{"formula": "MnCo2Ga4", "sg": "R-3m", "xc": "r2SCAN", "enthalpy of formation [eV per atom]": -0.23}
{"formula": "B2 NiAl", "sg": "Pm-3m", "xc": "r2SCAN", "enthalpy of formation [eV per atom]": -0.68, "measured": "formation enthalpy = -118.4 kJ/mol (cubic, 298 K)"}